Calculated properties

Within HSE06 + SOC, In₀.₂₅Al₀.₅Ga₀.₂₅Sb/AlAsSb (87.5% Sb), strained to GaSb (001) is found to have an electron barrier from the first layer into the second of 0.033 eV, a hole barrier from the first layer into the second of 0.367 eV, a computed first layer's gap of 1.108 eV and a computed second layer's gap of 1.508 eV.

Within HSE06 + SOC, Si0.75Ge0.25/Si0.625Ge0.375 on Si(001) is found to have an electron barrier from the first layer into the second of 0.048 eV, a hole barrier from the first layer into the second of -0.127 eV, a computed first layer's gap of 0.935 eV and a computed second layer's gap of 0.856 eV.

Within HSE06 + SOC, MgSeTe (37.5% Te)/AlSb, strained to InAs (110) (remark: this method failed a lab check: barrier for electrons) is found to have an electron barrier from the first layer into the second of 0.194 eV.

Within a dielectric-dependent hybrid + SOC, BaSn₀.₇₅Ge₀.₂₅O₃/Ba₀.₅Sr₀.₅Zr₀.₂₅Hf₀.₇₅O₃, strained to Ba₀.₅Sr₀.₅Zr₀.₂₅Hf₀.₇₅O₃ (001) (remark: this method failed a lab check: barrier for electrons) is found to have an electron barrier from the first layer into the second of 3.423 eV.